| Crystal | Space group | Method | Remark | Mixing energy relative to Pt<sub>3</sub>ZnSb<sub>2</sub> and Pt<sub>3</sub>ZnPb<sub>2</sub> in the Cmcm structure [meV atom⁻¹] |
|---|---|---|---|---|
| Pt3ZnPbSb | Amm2 | optB88-vdW | doubtful: it includes the strain energy of another functional's geometry | 5.655 |